Calculations on Ag2GeSTe2 in Cmc21 (-1.6% uniaxial strain along [100]) with DFT (r2SCAN) yield a volume per atom of 28 Å³ per atom.
Calculations on Mg2MnSe3 (magnesium manganese selenide) in Imm2 (120° spiral spin structure) with hybrid DFT (HSE06) yield a computed energy gap of 3.4 eV.
With PET-MAD-S 1.6 (machine-learned potential), we obtain for Hg3Zn2S5 in R3m a volume per atom of 23 Å³ per atom.
With r2SCAN+D4, we obtain for Cu2InAlO4 (copper indium aluminum oxide) in P2/m (+1% biaxial strain parallel to (100)) a me* of 0.56 m_e.
Calculations on FeCo3Ni intermetallic in P2_1/m (constrained to the FeCo3Pt lattice) with PBEsol+DMFT yield a largest screened d-shell local moment in the paramagnetic phase of 2.493 μB and a maximum instantaneous local moment of a d shell of 2.746 μB.
With PBEsol+SOC, we obtain for Ru7Ni in Fm-3m (remark: doubtful) a density of states within about 0.2 eV of the Fermi energy of 0.984 states/eV per atom.
Calculations on SrYMg4Pt2 intermetallic in Amm2 (uniaxial strain ∥ [100]: -2%) with DFT (r2SCAN) yield a volume per atom of 23 Å³ per atom.
Calculations on Ni7Pb intermetallic in P-6m2 with AM05 yield a net magnetization of 0.3 μB/atom.